DFT results

a-In–Ga–Zn–O with cation ratio In:Ga:Zn = 3:1:1, metal with a share of the trapped electrons at interstitial H (charge -1; with two electrons trapped on metals) | HSE06 ΔSCF on r2SCAN geometries (remark: not checked against measurements; a learned potential made the glass; most sites may ionize in a larger cell; some sites aren't minima in HSE06; most sites include a lasting rearrangement of the glass; most sites are probably less stable than at charge +1) | site-to-site variation (1σ) in the In 3d core-level shift across the 38 sites where the atom in question is In 0.29 eV